First-principles data

At the DFT (PBEsol) level, a (10-10)-oriented surface of Ti2Ga (#194) (15.5 Å thin film) shows an average nearest-neighbor distance of 2.592 Å, a z_max − z_min of the slab's atomic positions of 14.23 Å and a minimum interatomic distance of 2.548 Å.

According to DFT (PBEsol), the (001) surface of AlPO4 (P21) (4.5 Å film) has an average nearest-neighbor distance of 1.578 Å, a z_max − z_min of the slab's atomic positions of 2.392 Å and a minimum interatomic distance of 1.531 Å.

According to DFT (PBEsol), a (010)-oriented surface of Ta2CSe (#44) (9.7 Å thin film) has an average nearest-neighbor distance of 2.292 Å, a z_max − z_min of the slab's atomic positions of 8.496 Å and a minimum interatomic distance of 2.099 Å.

At the DFT (PBEsol) level, a (010)-oriented surface of ordered Mg0.25Cd0.25Zn0.5O (#8) (6.7 Å thin film) shows an average nearest-neighbor distance of 1.938 Å, a z_max − z_min of the slab's atomic positions of 5.296 Å and a minimum interatomic distance of 1.861 Å.

According to PBE+D3(BJ), a 2D slab of 1T-tantalum(IV) selenide (3-layer) has an average nearest-neighbor distance of 2.595 Å, a vertical height h between the lowest and highest atoms of 15.67 Å and a mean layer spacing of 6.155 Å.

According to DFT (PBE), a (110)-oriented surface of cubic mercury(II) telluride (#216) (11.8 Å thin film) has an average nearest-neighbor distance of 2.833 Å, a z_max − z_min of the slab's atomic positions of 9.812 Å and a minimum interatomic distance of 2.810 Å.

According to DFT (PBE), a (110)-oriented surface of K2NaCl3 (#139) (12.4 Å thin film) has an average nearest-neighbor distance of 2.933 Å, a z_max − z_min of the slab's atomic positions of 9.500 Å and a minimum interatomic distance of 2.799 Å.

According to DFT (PBEsol), a (001)-oriented surface of rocksalt lutetium(III) nitride (7.0 Å thin film) has an average nearest-neighbor distance of 2.281 Å, a z_max − z_min of the slab's atomic positions of 4.575 Å and a minimum interatomic distance of 2.274 Å.

At the DFT (PBEsol) level, a 2D slab of Hf2ZrSeS5 shows an average nearest-neighbor distance of 2.544 Å, a vertical height h between the lowest and highest atoms of 3.063 Å, a cell length a of 6.280 Å, a b lattice parameter of 10.88 Å, an average bond length from Se to its 3 closest atoms of 2.670 Å and an average bond length from S to its 3 closest atoms of 2.535 Å.

At the DFT (PBEsol) level, a (11-20)-oriented surface of ordered Sn0.5Ge0.5Te (#12) (8.6 Å thin film) shows an average nearest-neighbor distance of 2.817 Å, a z_max − z_min of the slab's atomic positions of 6.677 Å and a minimum interatomic distance of 2.765 Å.

At the DFT (PBEsol) level, a (11-20)-oriented surface of Bh-ordered CoPt (9.4 Å thin film) shows an average nearest-neighbor distance of 2.480 Å, a z_max − z_min of the slab's atomic positions of 7.985 Å and a minimum interatomic distance of 2.364 Å.

According to DFT (PBE), the (010) surface of WCrGe2Si2 (Amm2) (4.6 Å film) (remark: doubtful) has an average nearest-neighbor distance of 2.469 Å, a z_max − z_min of the slab's atomic positions of 2.908 Å and a minimum interatomic distance of 2.354 Å.

At the DFT (PBEsol) level, a (100)-oriented surface of ordered Cs0.5Rb0.5O (#44) (6.3 Å thin film) shows an average nearest-neighbor distance of 2.158 Å, a z_max − z_min of the slab's atomic positions of 4.236 Å and a minimum interatomic distance of 1.497 Å.

At the DFT (PBE) level, the (101) surface of Sc2Co (I4/mcm) (10.5 Å film) shows an average nearest-neighbor distance of 2.571 Å, a z_max − z_min of the slab's atomic positions of 8.931 Å and a minimum interatomic distance of 2.427 Å.

At the DFT (PBE) level, a (010)-oriented surface of ZrTa2C3 (#59) (9.1 Å thin film) shows an average nearest-neighbor distance of 2.179 Å, a z_max − z_min of the slab's atomic positions of 6.979 Å and a minimum interatomic distance of 2.053 Å.

According to DFT (PBEsol), a (11-20)-oriented surface of TiTaCN (#160) (9.2 Å thin film) has an average nearest-neighbor distance of 2.084 Å, a z_max − z_min of the slab's atomic positions of 7.741 Å and a minimum interatomic distance of 1.995 Å.

According to DFT (PBEsol), a (11-20)-oriented surface of ordered In0.5Ga0.5P (#156) (6.0 Å thin film) has an average nearest-neighbor distance of 2.380 Å, a z_max − z_min of the slab's atomic positions of 4.547 Å and a minimum interatomic distance of 2.302 Å.

According to DFT (PBE), a (11-20)-oriented surface of hexagonal close-packed lutecium (8.8 Å thin film) has an average nearest-neighbor distance of 3.339 Å, a z_max − z_min of the slab's atomic positions of 6.804 Å and a minimum interatomic distance of 3.336 Å.

According to DFT (PBE), the (001) surface of TaAsP (P2/m) (4.0 Å film) has an average nearest-neighbor distance of 2.351 Å, a z_max − z_min of the slab's atomic positions of 2.448 Å and a minimum interatomic distance of 2.060 Å.

At the DFT-LDA level, a (11-20)-oriented surface of NbW2CN2 (#187) (4.3 Å thin film) shows an average nearest-neighbor distance of 2.066 Å, a z_max − z_min of the slab's atomic positions of 2.776 Å and a minimum interatomic distance of 2.022 Å.

At the DFT (PBE) level, a (100)-oriented surface of Y2BiO2 (#139) (9.7 Å thin film) shows an average nearest-neighbor distance of 2.402 Å, a z_max − z_min of the slab's atomic positions of 7.921 Å and a minimum interatomic distance of 2.099 Å.

According to DFT (PBEsol), a (11-20)-oriented surface of TaNbCN (#160) (7.8 Å thin film) has an average nearest-neighbor distance of 2.093 Å, a z_max − z_min of the slab's atomic positions of 6.332 Å and a minimum interatomic distance of 2.056 Å.

At the DFT (PBEsol) level, a (100)-oriented surface of ordered PtGe0.5Si0.5 (#31) (3.6 Å thin film) shows an average nearest-neighbor distance of 2.433 Å, a z_max − z_min of the slab's atomic positions of 2.975 Å and a minimum interatomic distance of 2.395 Å.

According to DFT (PBE), a film, in (010) orientation, of PbGeO4 (t_film ≈ 10 Å, surface ∥ parent {110}_tet, Se replacing the outermost O) has an average nearest-neighbor distance of 2.042 Å, a vertical height h between the lowest and highest atoms of 11.48 Å and a substituent–host NN distance in the slab of 2.605 Å.